Within r2SCAN on r2SCAN+rVV10 geometries, intact adsorbed PH3 on amorphous Al₂O₃ surface at a coverage of 7.2 OH per nm² (surface concentration Γ = 0.90 nm⁻²) (remark: one small patch, and a learned potential made the glass; the surface is metastable, as it has a lower form) is found to have a vacuum level with the adsorbate relative to that of the adsorbate-free surface of -0.49 eV. Within r2SCAN on r2SCAN+rVV10 geometries, intact adsorbed HfCl4 on α-cristobalite SiO₂(101) slab terminated by 2.4 Me3SiO and 2.4 OH groups per nm² of surface (surface concentration Γ = 0.61 nm⁻²) (remark: one of several forms of this termination) is found to have a vacuum level with the adsorbate relative to that of the adsorbate-free surface of 0.49 eV. Within r2SCAN on r2SCAN+rVV10 geometries, reacted NF3 (split into N (on Si) and 3 × F (on Si)) on pristine p(2×2)-reconstructed Si(100) with buckled dimers (surface concentration Γ = 0.85 nm⁻²) (remark: other products may be lower) is found to have a vacuum level with the adsorbate relative to that of the adsorbate-free surface of 0.36 eV. Within r2SCAN on r2SCAN+rVV10 geometries, intact adsorbed benzaldehyde on amorphous HfO2 with 6.7 OH per nm² (coverage 0.84 per nm²) (remark: one small patch, and a learned potential made the glass) is found to have a vacuum level with the adsorbate relative to that of the adsorbate-free surface of -0.47 eV. Within r2SCAN on r2SCAN+rVV10 geometries, reacted SiMe3Cl (split into C3H8Si (on N and Si), H (on N) and Cl (on Si)) on bare β-Si3N4(0001) (coverage 0.67 per nm²) (remark: the surface is metastable, as it has a lower form; other products may be lower) is found to have a vacuum level with the adsorbate relative to that of the adsorbate-free surface of -0.43 eV.